First-principles data

unmodified RuO2 (110) surface, ordered monolayer of the alcohol C4H10O (R-OH → RO* + H*, R = butyl, H* on a surface anion), 3.4 molecules/nm², 2 per cell | rev-vdW-DF2 (remark: r2SCAN+rVV10's magnetism here may be an artefact; without spin, though the layer may be magnetic) | tail gauche bond count 0 per cell | mean count of surface attachment bonds 1 per molecule | mean bond length between adsorbate O and surface Ru 1.97 Å
clean alpha-Al2O3 (1-102), ordered monolayer of the carboxylic acid C5H10O2 (R-COOH → RCOO* + H*, R = butyl, H* on a surface anion), 4.11 molecules/nm², 1 per cell | rev-vdW-DF2 | tail gauche bond count 0 per cell | mean count of surface attachment bonds 2 per molecule | mean bond length between adsorbate O and surface Al 1.92 Å